Crystal & Symmetry & System & Method & Remark & Surface formation energy [J/m^2] \\
\hline
ordered Ga$_{0.2}$Al$_{0.8}$As (100) surface & I-4m2, tetragonal & 4.0 Å thick film & HSE06 & - & 0.63 \\
Ag$_{2}$PbBr$_{4}$ (110) surface & C2/m, monoclinic & 12.7 Å thick film & SG4 & doubtful: it includes the strain energy of another functional's geometry & 0.11 \\
LaYBi (001) surface & I4/mmm, tetragonal & 8.9 Å thick film & r²SCAN+SOC & doubtful: it includes the strain energy of another functional's geometry & 0.76 \\
YSc$_{4}$ (110) surface & I4/mmm, tetragonal & 9.3 Å thick film & PBEsol & - & 1.18 \\
Ti2TaGe2 & P4/mbm & (100) surface, 13.5 Å film & HSE03+SOC & doubtful: it includes the strain energy of another functional's geometry & 2.55 \\
CdHg3ZnTe5 & Imm2 & (100) surface, 4.5 Å film & r2SCAN & - & 0.16 \\
CaHgI₂ & No. 166 & (112̄0) face, 6.6 Å thick film & N12 & doubtful: it includes the strain energy of another functional's geometry & 0.13 \\
GdCuO$_{2}$ (11-20) surface & R-3m, rhombohedral & 3.6 Å thick film & rigid-ion Morse (force field) & - & 0.70 \\
HfCu2Al & P63/mmc & (10-10) surface, 3.6 Å film & r2SCAN & - & 2.39 \\
BaAlSiF (100) surface & P4/nmm, tetragonal & 12.6 Å thick film & HSE12+SOC & doubtful: it includes the strain energy of another functional's geometry & 0.70 \\
Ti$_{2}$WB$_{2}$ (100) surface & P4/mbm, tetragonal & 12.0 Å thick film & HSE06 & doubtful: it includes the strain energy of another functional's geometry & 3.66 \\
BaAgBiS₃ & No. 11 & (100) face, 8.2 Å thick film & r²SCAN+D3(BJ)-ATM & - & 0.59 \\